| Crystal | Symmetry | Theory | Remark | Energy of mixing from Bi2Sb2Se3Te3 and Bi2Sb2Se3S3 in the Cm structure [meV/atom] |
|---|---|---|---|---|
| Bi2Sb2Se3TeS2 | Cm | PBEsol+D3 | doubtful: it includes the strain energy of another functional's geometry | 39.08 |